Computed values

At the HSE06 level, a complex of a nitrogen-for-oxygen substitution and an oxygen vacancy defect in alpha-quartz SiO2 (P3_221) (remark: N_O–v_O(+1) is lower with its parts further apart) shows a binding energy (positive if they attract) (N_O(0) + v_O(+1) → N_O–v_O(+1)) of 2.30 eV. According to r2SCAN, BiMnIn2S6 (P2_1/m) has a fastest magnon speed of 14 km/s. According to r2SCAN + SOC, conduction-band electrons in Cs3B6H12S4Br (P6_3mc) has a highest power factor over relaxation time (300 K) of 20 ×10¹⁰ W/(m K² s), a highest power factor over relaxation time (600 K) of 31 ×10¹⁰ W/(m K² s) and a highest power factor over relaxation time (900 K) of 33 ×10¹⁰ W/(m K² s). At the r2SCAN with HSE06 band edges level, Ti on Al's site in YAG (Y3Al5O12) (Ia-3d) (site 16a at 0 0 0, in the growth that favours it most) shows a formation energy with Fermi level in mid gap of -1.08 eV.